First-principles data

With r2SCAN meta-GGA, we obtain for an O atom (bonded to 2 In and 1 Ga; 3.73 Å from the defect) at interstitial H (charge -1; as a hydroxyl; nearest metals Ga at 2.5 Å, In at 2.6 Å, In at 2.8 Å, In at 2.9 Å and In at 3.0 Å) in amorphous oxide of In and Ga in the atomic ratio 1:1 (remark: such values missed their lab check; a learned potential made the glass; metals trap two of the electrons, and in HSE06 such forms are almost never as stable as charge +1; includes a lasting rearrangement of the glass) a ¹⁷O C_Q of 5.14 MHz and an asymmetry ηQ of the quadrupole coupling tensor of 0.03. With r2SCAN ΔSCF on r2SCAN+rVV10 geometries, we obtain for a surface Ru atom (bonded to 9 Ru, and to 2 C and N of the adsorbate; 0.1 Å below the adsorbate-free surface's top heavy atom) beside intact adsorbed benzotriazole on Ru(0001) (clean surface) (surface concentration Γ = 0.99 nm⁻²) (remark: its lab check passed, but had no case like this) a Ru 3d5/2 binding energy (referenced to the Fermi level, calibrated to one measured line) of 279.59 eV, a Ru 3d5/2 CLS relative to the substrate component of -0.40 eV, an initial-state contribution to the substrate-referenced ruthenium 3d5/2 binding-energy shift of -0.42 eV and a final-state contribution to the Ru 3d5/2 core-level shift relative to the substrate peak of 0.02 eV. Calculations on the reaction NH3(g) → NH2* + H* (dissociative adsorption; NH2 goes to the Ga atom and H to the N atom) at two bonded surface atoms (bare Ga and bare N) on clean GaN(10-10) (1.32 nm² cell) with transition-state theory on ωB97M-V//r2SCAN+rVV10 (remark: r2SCAN+rVV10 missed its lab check on barriers) yield a lg(k/s⁻¹), adsorbed state → TS, at 700 °C of 9.0, a lg(k/s⁻¹), adsorbed state → TS, at 900 °C of 9.7 and a lg(k/s⁻¹), adsorbed state → TS, at 1100 °C of 10.3. With r2SCAN meta-GGA, we obtain for an O atom (bonded to 1 In, 2 Ga and 1 Zn; 2.64 Å from the defect) at an O vacancy holding one H (charge -1; as H on metal; the missing O was bonded to 2 Ga and 2 Zn; nearest metals Zn at 1.3 Å, Zn at 1.6 Å, Ga at 2.3 Å, In at 2.8 Å and Ga at 3.2 Å) in amorphous InGaZnO4 (cooled at 3 K/ps) (remark: not checked against measurements; a learned potential made the glass; it may ionize in a larger cell; metals trap two of the electrons, and in HSE06 such forms are almost never as stable as charge +1; without the cell's charged background, about 0.2 eV higher per unit of positive charge; with the core hole its sign may differ) an O 1s binding energy shift in the initial-state approximation, relative to the O mean in the pristine film of 0.40 eV and a defect-induced initial-state shift in the O 1s binding energy of the same atom of 0.25 eV.